DFT-r2SCAN run on Ca2O6Os [P-3] (remark: doubtful: two programs disagree under PBEsol) finished: mean electronic relative permittivity = 7.108, long-wavelength refractive index (mean over directions) = 2.666
DFT-PBEsol run on GeHgLi2S2Se2 [C2] (remark: doubtful) finished: mean electronic relative permittivity = 6.828, long-wavelength refractive index (mean over directions) = 2.613
DFT-PBEsol run on OSb2Sr2Zn2 [P63/mmc] (remark: doubtful: two programs disagree under PBEsol) finished: mean electronic relative permittivity = 11.74, long-wavelength refractive index (mean over directions) = 3.427
DFT-r2SCAN run on Fr2Rb6Se3Te [Fmm2] finished: mean electronic relative permittivity = 3.265, long-wavelength refractive index (mean over directions) = 1.807
DFT (LDA) run on Ca2Hf3O8 [C2/m] finished: mean electronic relative permittivity = 3.873, long-wavelength refractive index (mean over directions) = 1.968
r2SCAN+D3(BJ)-ATM run on Be2SSe3Zn2 [Cm] finished: mean electronic relative permittivity = 5.798, long-wavelength refractive index (mean over directions) = 2.408
EV93 run on Cs3S4Ta [I-43m], same cell size and shape as Tl3TaS4 finished: mean electronic relative permittivity = 4.057, long-wavelength refractive index (mean over directions) = 2.014, birefringence (extraordinary less ordinary index) = 0.000
DFT-PBEsol run on ClH2MgRb [P4/mmm] finished: mean electronic relative permittivity = 3.489, long-wavelength refractive index (mean over directions) = 1.868, birefringence (extraordinary less ordinary index) = -0.048
r2SCAN+D3(BJ)-ATM run on AgRhS2 [P-3m1] (remark: doubtful) finished: mean electronic relative permittivity = 20.15, long-wavelength refractive index (mean over directions) = 4.489
DFT-r2SCAN run on Cd2Mg2S3Te [Pm] finished: mean electronic relative permittivity = 4.910, long-wavelength refractive index (mean over directions) = 2.216
r2SCAN+D3(BJ) run on CdO2Se2Sr2Zn [Cm] finished: mean electronic relative permittivity = 4.662, long-wavelength refractive index (mean over directions) = 2.159
DFT-r2SCAN run on Ba2BiO2SbTe3 [Cm] (remark: doubtful) finished: mean electronic relative permittivity = 11.08, long-wavelength refractive index (mean over directions) = 3.328